Computed values

When the polar orthorhombic Pca21 phase of HfO2 in which aluminum replaces 12.5% of the cations, filling consecutive cation planes normal to c one at a time, and 3.12% of the oxygen atoms are removed for charge balance (stress-free, Hf28Al4O62 cell, single domain, axis 1 the long one and 3 along the polarization as counted from fluorite) is calculated with PBEsol (remark: not checked against measurements), the elastic constant C44 is 61 GPa, the elastic constant C55 is 41 GPa and the elastic constant C66 is 97 GPa. When a C atom (bonded to H, N and 2 C; one of 4 alike) of gaseous (N,N'-diisopropylacetamidinato)copper dimer ([Cu(iPr-amd)]2) (isolated molecule) is calculated with r²SCAN+rVV10, the length of the C–H bond is 1.09 Å, the length of the C–N bond is 1.46 Å, the smallest bond length d(C–C) is 1.52 Å and the longest C-C bond distance is 1.53 Å. We ran HSE06 on La on B's site in h-BN in P63/mmc (remark: the carriers may be the host's own; less sure for a partly filled d or f shell; the host's gap may be too narrow) and found that its (+/0) level relative to the valence band maximum is 0.77 eV, its (+/0) level's depth below the conduction band minimum is 4.74 eV, its (0/-) level relative to the valence band maximum is 5.02 eV and its (0/-) level's depth below the conduction band minimum is 0.49 eV. We ran r²SCAN+rVV10 on Si2Cl6 on a-Si3N4 with 4.3 NH2 and 4.3 NH per nm² (coverage 0.86 per nm², intact) (remark: not checked against measurements; one small patch, and a learned potential made the glass; the surface is metastable, as it has a lower form) and found that its E_slab+ads − E_slab − E_ads,free is -1.02 eV. When a Ga atom (neighbours O at 1.84, 1.85, 1.86 and 1.89 Å; nearest metal Ga at 2.97 Å; 2.32 Å from the defect) at interstitial H (charge +1; as a hydroxyl; nearest metals Ga at 2.3 Å, Zn at 2.6 Å, Ga at 2.9 Å, In at 3.1 Å and Ga at 3.2 Å) in amorphous In-Ga-Zn oxide (In:Ga:Zn = 2:2:1) is calculated with HSE06 ΔSCF on r²SCAN geometries (remark: not checked against measurements; a learned potential made the glass; includes a lasting rearrangement of the glass; without the cell's charged background, about 0.2 eV higher per unit of positive charge), the Ga 2p core-level binding energy shift relative to the Ga average in the defect-free film is 0.46 eV. We ran HSE06//r²SCAN+rVV10 on the reaction O(surface) + 2 HF(g) → 2 F(surface) + H2O(g) on fluorine-modified α-quartz SiO2(0001), obtained from the bare siloxane-terminated surface by replacing 2.8 O/nm² with 2 F apiece (1.44 nm² cell) (remark: not checked against measurements; a rebuilt layer, which a real surface needn't reach) and found that its coverage-averaged reaction energy, 0 → this coverage is -1.24 eV and its mean energy of reaction for raising the coverage from 1.4 per nm² to this value is -0.82 eV. When solid In2(mmp)2(Me)4 (molecular crystal, space group P21/c, 2 formula units per primitive cell) is calculated with rev-vdW-DF2, the ⟨In–O⟩ is 2.215 Å, the ⟨In–C⟩ is 2.171 Å, the min. intermol. H-H dist. is 2.20 Å, the shortest non-bonded C...H distance between molecules is 2.85 Å, the shortest non-bonded O...H distance between molecules is 2.78 Å and the shortest non-bonded In...C distance between molecules is 4.18 Å. We ran r²SCAN+rVV10 on the (10-10) surface of wurtzite (P63mc) AlN (with water at a chemical potential of -1.5 eV from a free molecule's energy at 0 K, lowest termination found) (remark: not checked against measurements) and found that its water coverage is 13.0 H2O per nm². We ran r²SCAN-D4//PBE0-D3(BJ) on the gas-phase reaction Bi(NMe2)3 → BiH(NMe2)2 + MeN=CH2 (remark: not checked against measurements) and found that its reaction enthalpy at 298 K is 103.1 kJ/mol. When MoP in P-6m2 (r2SCAN structure) is calculated with PBEsol + Boltzmann transport with a constant mean free path (remark: not checked against measurements), the transverse orbital magnetoresistance ratio averaged over three axes for field times mean free path of 100 T nm is 0.17 %, the transverse orbital magnetoresistance ratio averaged over three axes for field times mean free path of 1000 T nm is 8.2 %, the ordinary (orbital) longitudinal magnetoresistance averaged over three axes at a field–mean-free-path product of 100 T nm is 0.054 % and the ordinary (orbital) longitudinal magnetoresistance averaged over three axes at a field–mean-free-path product of 1000 T nm is 3.2 %. We ran r2SCAN on an O atom (bonded to 3 Ga; to 2 Ga without the defect; 2.45 Å from the defect) at an O vacancy holding one H (charge +1; as H on metal; the missing O was bonded to 3 Ga; nearest metals Ga at 1.8 Å, Ga at 2.2 Å, Ga at 2.4 Å, Ga at 3.3 Å and Ga at 3.5 Å) in amorphous Ga-Zn-O with Ga:Zn = 5:1 (remark: such values missed their lab check; a learned potential made the glass) and found that its ¹⁷O quadrupole coupling constant (C_Q) is 4.97 MHz and its asymmetry parameter of the nuclear quadrupole interaction is 0.77. When a Zn atom (neighbours O at 1.84 and 1.86 Å; nearest metal Ga at 2.56 Å; 1.8 Å from the defect) at an O vacancy (charge +1; the missing O was bonded to 2 Ga and 2 Zn; nearest metals Zn at 1.8 Å, Ga at 2.1 Å, Ga at 2.4 Å, Zn at 2.6 Å and Ga at 3.1 Å) in low-density a-InGaZnO4 model with ρ = 5.53 g·cm⁻³ is calculated with HSE06 on r²SCAN geometries (remark: not checked against measurements; a learned potential made the glass; the isotropic part lacks core polarization; this form is never the stable one in HSE06), the ⁶⁷Zn Fermi contact coupling constant is 190 MHz, the zinc-67 principal hyperfine parameter A of smallest magnitude is 173 MHz, the principal value of A(⁶⁷Zn) with the second-largest magnitude is 184 MHz and the ⁶⁷Zn hyperfine principal value (largest in magnitude) is 213 MHz. When V_Zr on the Si/Zr-terminated (111) surface of CrB-type ZrSi (ideal cut, lowest-energy termination) is calculated with PBEsol (remark: the same calculation in r2SCAN missed its lab check on pure metals' adatoms; the path runs obliquely to this direction), the migration energy barrier in the [1-10] direction is 2.72 eV, the total activation energy of diffusion (E_form + E_mig) in the [1-10] direction, stoichiometric crystal at 300 °C is 3.99 eV, the migration energy perpendicular to [1-10] is 2.72 eV and the effective diffusion barrier across [1-10], formation energy plus migration barrier, stoichiometric crystal at 300 °C is 3.99 eV. We ran r²SCAN-D4//ωB97X-D3(BJ) on the gas-phase dissociation GeMeBr2 → GeMeBr + Br (remark: not checked against measurements) and found that its bond dissociation energy (BDE) at 0 K is 2.31 eV. When the gas-phase reaction P(NiPr2)3 → PH(NiPr2)2 + iPrN=CMe2 is calculated with PBE0-D3(BJ), the imaginary frequency of the transition state (absolute value) is 832 cm⁻¹, the breaking C-H bond length in the transition state is 1.237 Å, the breaking P-N bond length in the transition state is 2.322 Å and the d(P-H) of the forming bond in the transition state is 1.798 Å. We ran ωB97M-V/SMD//B3LYP-D4 on H3O⁺-promoted Si–O hydrolysis of the PSG cluster model SiF3-OPO(OH)2 in water (3 further explicit waters, etchant at 1 mol/L, associative path) (remark: this method missed its lab check; probably too high, as the hydronium must stay beside the bond) and found that its electronic energy of the entrance-channel complex relative to the separated-reactant asymptote is -52.6 kJ/mol, its electronic energy of transition state 1 (silicon–oxygen bond formation) referenced to the infinitely separated reactants is -52.0 kJ/mol, its electronic energy of the first intermediate (adduct) relative to the separated reactants is -68.5 kJ/mol, its ΔE_elec of transition state TS2 (2-fold H transfer) vs. separated reactants is -57.9 kJ/mol, its electronic energy change on forming the second intermediate (an adduct) from the isolated reactants is -85.2 kJ/mol and its third-transition-state electronic energy ΔE measured from the isolated reactants (Si–O bond scission accompanied by H transfer) is -45.9 kJ/mol.